tetragonal (P42/nmc) ZrO2 with Ge on 6.25% of the cation sites and Ce on 6.25% of the cation sites, stress-free, one quasi-random Zr28Ge2Ce2O64 cell / r2SCAN (remark: not checked against measurements) / shortest edge of the pseudocubic cell: 5.113 Å / middle edge of the pseudocubic cell: 5.148 Å / longest edge of the pseudocubic cell: 5.150 Å
clean (101)-oriented anatase-type TiO2 surface, C atom (bonded to 3 H and Si; one of 3 alike) of intact adsorbed SiMe3Cl, adsorption density 0.86 nm⁻² / HSE06 ΔSCF on r2SCAN+rVV10 geometries (remark: its lab check passed, but had no case like this; at best metastable, as a reacted form is lower) / core-level C 1s binding energy (from the vacuum level of the adsorbate-free surface, calibrated to one measured line): 290.15 eV
metal-insulator-metal stack (amorphous Al2O3, W(110) electrodes, O excess of 6.2 atoms/nm²), interstitial O (1.3 Å outside the electrode's outer plane; nearest its centre are O at 0.0 Å, Al at 1.8 Å and W at 2.0 Å) in a stack / PBEsol on r2SCAN geometries (remark: atoms' shifts narrowly missed their lab check; one small model of the interface; the stack has a lower, rebuilt form) / initial-state Al 2p binding-energy shift caused by the defect (one atom 1.8 Å from the defect's centre): -0.13 eV / initial-state W 4f binding-energy shift caused by the defect (one atom 2.0 Å from the defect's centre, the lower in value of 2 sorts there): 0.24 eV / initial-state W 4f binding-energy shift caused by the defect (one atom 2.0 Å from the defect's centre, the higher in value of 2 sorts there): 0.55 eV / initial-state O 1s binding-energy shift caused by the defect (one atom 2.3 Å from the defect's centre): -0.15 eV / initial-state W 4f binding-energy shift caused by the defect (one atom 2.4 Å from the defect's centre): 0.28 eV / initial-state O 1s binding-energy shift caused by the defect (one atom 2.7 Å from the defect's centre, the lower in value of 2 sorts there): -0.09 eV
reaction Sc(cyclo[C(CH2)CHCHCHCH])(MeCp)2* → Sc(MeCp)2* + cyclo[C(CH2)CHCHCHCH]* on Sc/Si-terminated ScSi(010) (axes c < a < b) / rev-vdW-DF2 (remark: this method puts whole depositions too far uphill; an adsorbate's ring lies on the surface, and has nearly left its metal) / reaction energy (each species adsorbed separately): -0.33 eV
In-Ga-Zn oxide (amorphous, 2:3:1 metal atomic ratio), O atom (bonded to 1 In and 2 Ga; 2.71 Å from the defect) at interstitial H (charge +1; as a hydroxyl; nearest metals Ga at 2.4 Å, Ga at 2.6 Å, In at 2.7 Å, Ga at 2.8 Å and Ga at 3.0 Å) / HSE06 on r2SCAN geometries (remark: such values missed their lab check; a learned potential made the glass) / quadrupole coupling C_Q of ¹⁷O: 4.15 MHz
transition state of the gas-phase protolysis Ru(CH3)Cp(CO)2 + HBr → RuCpBr(CO)2 + CH4, S = 0 pathway, step 2 of 2 / ωB97X-D3(BJ) / H-C distance (bond that the reaction forms): 1.12 Å / H-C Mayer bond order (bond that the reaction forms): 0.83
short-circuited TiN(111)/Hf0.5Zr0.5O2(001)/TiN(111) capacitor with a polar Pca2_1 film and Ti-terminated electrodes, ordered alloy slab spanning 8 cation planes, NaCl-structure TiN constrained to the film's in-plane lattice, one domain, abrupt interfaces, 1/2 extra hydrogen per outermost cation at the top interface, P referenced to cubic fluorite and pointing away from that interface / r2SCAN+rVV10 (remark: not checked against measurements; the film became distorted at an interface) / out-of-plane polarization in the film's middle as a share of the bulk's: 89 %
amorphous In-Ga-Zn oxide (In:Ga:Zn = 2:1:3), Ga atom (bonded to 4 O; 2.98 Å from the defect) at interstitial H (charge -1; as H on metal; nearest metals Zn at 1.7 Å, Ga at 1.8 Å, In at 2.6 Å, Ga at 3.0 Å and Zn at 3.0 Å) / LAK on r2SCAN geometries (remark: such values missed their lab check; a learned potential made the glass; usually not the lowest form at this charge) / quadrupole coupling C_Q of ⁷¹Ga: 14.0 MHz
α-cristobalite SiO2(101) with 4.9 Cl per nm², etch step (*O)3SiCl + HF(g) + H2O(g) → (*O)2SiClF + *OH + H2O(g) (HF breaking the Si-O back bond, with H2O as the proton's relay), 1.63 nm² cell / HSE06-D3(BJ)//r2SCAN+rVV10 with a CCSD(T) cluster correction (remark: not checked against measurements; a better way to the gas may need less; the product is barely a minimum) / desorption energy of the gaseous product: 0.31 eV
V_O near the HfO2/GaAs(110) interface, 3.2 Å into the amorphous HfO2 from interface 1, the upper (110) face of GaAs against HfO2, at a site bonded to 4 Hf, Fermi level at the VBM of GaAs, against O2 molecules / r2SCAN (remark: one site in one model; not checked against measurements) / formation energy (charge +1): 6.31 eV / formation energy (charge 0): 6.57 eV
indium nitride (space group P63mc), hexagonal wurtzite, tensile loading parallel to [10-10], cell otherwise free to deform / r2SCAN / shortest In-N distance (among the unstrained crystal's neighbours, at the highest stress): 2.19 Å / longest In-N distance (among the unstrained crystal's neighbours, at the highest stress): 2.31 Å
thermal ALD of Ir on Ir(111) using Ir(EtCp)(CHD) and N2H4, doses: 10 Pa for 2 s then 100 Pa for 10 s, with 5 s purges, chd: 1,3-cyclohexadiene / a mean-field microkinetic model on rev-vdW-DF2 (worse than guessing on published processes) (remark: this model missed its lab check; the model has no sink for the precursor's carbon, so any that stays limits growth; no growth of Ir; that may be false, as this functional puts deposition too far uphill) / net Ir growth per cycle (200 °C): 0.00 atoms/nm²
m-hafnium oxide, Li(i)–In(Hf) pair, ground-state structure at each charge state q / DD-r2SCAN (remark: the supercell may bias an open shell's anisotropy; not checked against measurements) / lowest principal value of the elastic dipole (positive if it expands the crystal) (charge +1, Fermi level at the valence band top): 4.3 eV / middle principal value of the elastic dipole (positive if it expands the crystal) (charge +1, Fermi level at the valence band top): 7.9 eV / highest principal value of the elastic dipole (positive if it expands the crystal) (charge +1, Fermi level at the valence band top): 9.5 eV
isolated Mg atom on the clean (10-10) surface of wurtzite-phase ZnO / HSE06+D3(BJ)//r2SCAN+rVV10 (remark: the same calculation in r2SCAN+rVV10 missed its lab check on metal adatoms; the adatom is metastable, as it's lower once it enters or rearranges the surface) / adsorption energy from the free atom (negative if bound): -1.770 eV
bulk AlN (P63mc) in which carbon occupies 2.78% of the aluminum positions (impurity density 1.3×10²¹ cm⁻³), periodic array of neutral dopants, undoped r2SCAN lattice, site symmetry m, no SOC / LAK on r2SCAN geometries (remark: not checked against measurements) / computed mean energy of the minority-spin C p level in the gap (above the valence band edge): 5.16 eV / computed bottom of the minority-spin C p level in the gap (above the valence band edge): 5.01 eV / computed top of the minority-spin C p level in the gap (above the valence band edge): 5.23 eV / filling of the minority-spin C p level in the gap: 0.0 % / share on C of the minority-spin C p level in the gap: 47 %
tetragonal lead titanate (space group P4mm), Ce(Ti) / r2SCAN with HSE06 band edges (remark: a charge may not be stable; not checked against measurements) / zero phonon line (hole capture at charge -1): 2.22 eV / relaxation energy (hole capture at charge -1): 0.47 eV / mean phonon energy (hole capture at charge -1): 77 meV / lower bound on the Huang Rhys factor (hole capture at charge -1): 6.1 / classical barrier to nonradiative capture (hole capture at charge -1): 1.64 eV / emission width at 300 K (hole capture at charge -1): 0.47 eV
β-Si3N4(0001) surface with 6.0 OH and 6.0 NH groups per nm², surface O atom (bonded to Si, and to Zr of the adsorbate; accepting 2 H bonds from N; level with the adsorbate-free surface's top heavy atom) beside reacted Zr(NMe2)4 (turned into C8H25N4Zr (with H from the slab, on O)), adsorption density 0.67 nm⁻² / r2SCAN on r2SCAN+rVV10 geometries (remark: the surface is metastable, as it has a lower form; other products may be lower) / Bader charge of O (ground state): -1.54 e / Bader charge of O (with the core hole, counting its charge): -0.90 e
bixbyite (Ia-3) In2O3 with a hydroxylated (111) face carrying bridging OH at an areal density of 3.4 nm⁻², surface In atom (bonded to 5 O, and to N of the adsorbate; 1.1 Å below the adsorbate-free surface's top heavy atom) beside the adsorbed product of the step O-Sn(NMe2)3* + H2O → O-Sn(NMe2)2(OH)* + HNMe2 (earlier: Sn(NMe2)4 binds at O-H and loses NMe2 as HNMe2), adsorption density 0.56 nm⁻² / r2SCAN+rVV10 (remark: the product may have lower forms) / shortest bond length In-O: 2.14 Å / longest bond length In-O: 2.39 Å / bond length In-N (to the adsorbate): 2.33 Å
dissociation of adsorbed AlCl3 into adsorbed AlCl2 and Cl on the Br-covered, Al-terminated Al3Ta(110) surface (7.2 Br nm⁻²), 1.4 nm² cell / RPBE//rev-vdW-DF2 (remark: the surface itself rearranges; the layer has a lower arrangement that the search missed; may include a further rebuilding of the surface; the reactant is unbound in this method, so this means little) / activation barrier from the adsorbed reactant: 0.76 eV
O-enriched TiN(001)/monoclinic HfO2(010)/TiN(001) heterostructure (O excess of 7.5 nm⁻²), interstitial O (0.3 Å into the electrode from the electrode's outer plane; nearest its centre are O at 0.0 Å, Ti at 2.0 Å and Ti at 2.1 Å) in a stack / PBEsol on r2SCAN geometries (remark: atoms' shifts narrowly missed their lab check; one small model of the interface; includes a wider rearrangement of the stack; atoms move off their sites) / initial-state Ti 2p binding-energy shift caused by the defect (one atom 2.0 Å from the defect's centre): -0.05 eV / initial-state Ti 2p binding-energy shift caused by the defect (one atom 2.1 Å from the defect's centre, the lower in value of 2 sorts there): 0.04 eV / initial-state Ti 2p binding-energy shift caused by the defect (one atom 2.1 Å from the defect's centre, the higher in value of 2 sorts there): 0.11 eV / initial-state Ti 2p binding-energy shift caused by the defect (one atom 2.3 Å from the defect's centre): 0.07 eV / initial-state O 1s binding-energy shift caused by the defect (one atom 2.5 Å from the defect's centre): 0.42 eV / initial-state N 1s binding-energy shift caused by the defect (one atom 2.6 Å from the defect's centre): 0.92 eV
the gas-phase dissociative electron attachment e⁻ + Pt(CO)3(CNMe) → Pt(CO)3 + CNMe⁻ (as loosely held pieces), CNMe: methyl isocyanide / PBE0-D3(BJ)//ωB97X-D3(BJ) (remark: not checked against measurements) / thermochemical threshold energy at 0 K: 1.26 eV
O_i near the a-HfO2/a-InGa3Zn2O8 interface, 2.5 Å into amorphous HfO2 from interface 1, bonded to 2 Hf + 1 O at charge +2 and to 3 Hf + 1 Zn at charge -2 / HSE06 (remark: one site in one model; its depth differs with its charge) / net spin moment (charge state +2): 0.00 μB / length of the O atom's shortest bond, to O (charge state +2): 1.459 Å / intrinsic atomic orbital (IAO) charge of the O atom (charge state +2): -0.45 e
h-BN-like ZnO with 25% Be substitution on the cation sublattice, layers constrained to be planar, -1% biaxial strain relative to the wurtzite phase's (0001) plane, one Zn36Be12O48 SQS cell / r2SCAN+rVV10 (remark: not checked against measurements) / energy relative to the wurtzite film: 266.5 meV per formula unit
rhenium (space group P63/mmc), Ca diffusing by the vacancy mechanism, replacing rhenium, with a rhenium-site vacancy as its partner / r2SCAN / Bader charge of Ca (in the lowest state): 1.15 e / magnetic moment of Ca (in the lowest state): 0 μB / relaxation volume (in the lowest state): 3.4 Å³ / shortest Ca-Re distance (in the lowest state): 2.68 Å
wurtzite gallium nitride (space group P63mc), P(N)–Fe(Ga) pair, ground-state structure at each charge state q / HSE06 (remark: not checked against measurements) / relaxation volume (charge 0): 14.7 Å³ / slope of the formation energy with tensile biaxial strain in the (001) plane (charge 0): -300 meV/% / slope of the formation energy with tensile strain under uniaxial stress along [100] (charge 0): -102 meV/%
C in-diffusion at Ni/Si-terminated NiSi(010), axis order b < a < c, 1.7 nm⁻² of C, most stable site (depth ≤ 2.15 Å) to most stable site (depth 2.15–4.3 Å) / BEEF-vdW + harmonic transition-state theory on rescaled rev-vdW-DF2 geometries and vibrations (remark: not checked against measurements; a host atom moved far off its site; the saddle leads to a state with a displaced host atom) / log10 of the rate constant in s⁻¹ (200 °C): -4.4 / log10 of the rate constant in s⁻¹ (300 °C): -1.4 / log10 of the rate constant in s⁻¹ (400 °C): 0.7
atomic H adsorbed on Al-terminated θ-CuAl2(001) precovered with 2.2 Me-amd per nm², 1.83 nm² cell, Me-amd: N,N'-dimethylacetamidinate / rev-vdW-DF2 (remark: this method missed its lab check on clean surfaces; the layer has a lower arrangement that the search missed; the clean surface's cell may differ in width) / change in adsorption energy from the clean surface (positive if weaker): -0.18 eV
bare tetragonal SrTiO3(001), SrO-ended, ordered monolayer of the phosphonic acid C18H39O3P (R-PO(OH)2 → RPO3H* + H*, R = octadecyl, H* on a surface anion), 2.2 molecules/nm², 2 per cell / optB88-vdW on rev-vdW-DF2 geometries (remark: this kind of calculation missed its lab check; such changes were mostly too negative; protons moved, so the layer isn't quite the equation's product; includes a rearrangement of the surface) / change in work function on coating (the step in the vacuum level, with no band bending): 1.96 eV
non-polar Pbcn phase of Hf0.5Zr0.5O2, in-plane cell vectors of the polar phase's (011) plane scaled by +2% biaxial strain, own orientation of lowest energy, one special quasi-random Hf16Zr16O64 cell / r2SCAN+rVV10 (remark: not checked against measurements) / shortest edge of the pseudocubic cell: 4.862 Å / middle edge of the pseudocubic cell: 5.355 Å / longest edge of the pseudocubic cell: 5.613 Å
Ce-doped t-Hf0.5Zr0.5O2 (P42/nmc, 12.5% Ce on cation sites), in-plane cell vectors of the polar phase's (111) plane scaled by -2% biaxial strain, own orientation of lowest energy, one special quasi-random Hf14Zr14Ce4O64 cell / PBEsol (remark: the same calculation in r2SCAN+rVV10 missed its lab check; the tetragonal cell is distorted, and is tetragonal only on average) / energy relative to the polar Pca21 film: 5.3 meV per formula unit
indium gallium oxide (amorphous, 1 In per 1 Ga), O atom (bonded to 4 In; to 3 In without the defect; 3.82 Å from the defect) at interstitial H (charge +1; as a hydroxyl; nearest metals Ga at 2.3 Å, Ga at 2.5 Å, In at 2.7 Å, In at 2.8 Å and Ga at 3.3 Å) / HSE06 on r2SCAN geometries (remark: such values missed their lab check; a learned potential made the glass; includes a lasting rearrangement of the glass; the sign means little, as η is near 1) / quadrupole coupling C_Q of ¹⁷O: 2.59 MHz
reaction Ru(CH2CHCH2)2(cod)* → Ru(CH2CHCH2)(CH2CHCH)(cod)* + H* on Ru(0001) precovered with 7.5 CO per nm², 1.59 nm² cell, cod: 1,5-cyclooctadiene / RPBE//rev-vdW-DF2 (remark: the reactant is unbound in this method, so this means little) / activation barrier from the adsorbed reactant: 0.68 eV